DFT results

| crystal | system | method | remark | result |
|---|---|---|---|---|
| HBr/In2O3(111) (bixbyite phase, coverage 6.8 nm⁻², clean starting surface) | 1.78 nm² slab cell | r²SCAN+rVV10 | a rebuilt layer, which a real surface needn't reach; from a provisional projection | mean ICOHP in the unmodified structure for the back bonds to O that remain intact when surface In binds 3 added Br and is lifted -4.16 eV; mean ICOHP of unbroken In–O backbonds after surface modification (lifted surface In bound to 3 added Br) -3.68 eV |
| rearranged model of amorphous InGaZnO4 with OH termination in which chlorine replaces 6.9 OH groups per square nanometer | 1.16 nm² slab cell | r²SCAN+rVV10 | a rebuilt layer, which a real surface needn't reach; from a provisional projection; one patch of a glass that a learned potential made | mean ICOHP in the starting surface of the gallium–oxygen back bonds that remain intact, surface Ga subsequently bonded to 1 added Cl -5.74 eV; mean ICOHP of remaining gallium–oxygen back bonds after the modification at surface Ga attached to 1 added Cl -5.81 eV |